the (001) orthorhombic SrPb2F6 surface (Immm) (18.6-Å-thick slab) was studied in PBEsol, where its surface energy equals 0.3 J/m2.
Within MS-B86bl, the (100) surface of Cd5S3Te2 (Imm2) (8.6 Å film) (remark: doubtful: it includes the strain energy of another functional's geometry) is found to have a surface energy of 0.2 J/m2.
Within r2SCAN, the (10-10) surface of Sc2Zr3N4 (P-3m1) (5.6 Å film) is found to have a surface energy of 2.6 J/m2.
Within optPBE-vdW, the (001) tetragonal Sc5Bi4Se surface (I4/mmm) (14.6-Å-thick slab) (remark: doubtful: it includes the strain energy of another functional's geometry) is found to have a surface energy of 0.6 J/m2.
the (11-20) hexagonal SrZnOTe surface (P6_3mc) (4.2-Å-thick slab) was studied in r2SCAN+D4, where its surface energy equals 0.5 J/m2.
the (001) tetragonal Hf2Ta2NbC5 surface (I4/mmm) (11.2-Å-thick slab) was studied in SevenNet-l3i5 (machine-learned potential), where its surface energy equals 2.0 J/m2.
The (10-10) facet of hexagonal columbium (Nb) (P6_3/mmc) (14.1-Å-thick slab) was studied in r2SCAN, where its surface energy equals 2.3 J/m2. Experiment gives Nb (Im-3m) a mean surface energy of 2.1 J/m² (high temperature, printed temperature unit doubtful).
the (11-20) rhombohedral Mn2ZnC surface (R-3m) (4.2-Å-thick slab) was studied in PBEsol, where its surface energy equals 2.5 J/m2.
the (11-20) rhombohedral InBiTe2 surface (R-3m) (9.0-Å-thick slab) was studied in LAK (remark: doubtful: it includes the strain energy of another functional's geometry), where its surface energy equals 0.2 J/m2.
the (11-20) rhombohedral Na4CdAs2 surface (R-3m) (7.7-Å-thick slab) was studied in r2SCAN, where its surface energy equals 0.4 J/m2.
the (010) monoclinic HfTiMo2N4 surface (C2/m) (4.3-Å-thick slab) was studied in HSE06 (remark: doubtful: it includes the strain energy of another functional's geometry), where its surface energy equals 2.5 J/m2.
The (001) surface of SrIrSi (P213) (6.4 Å film) was studied in LDA (remark: doubtful: it includes the strain energy of another functional's geometry), where its surface energy equals 1.5 J/m2.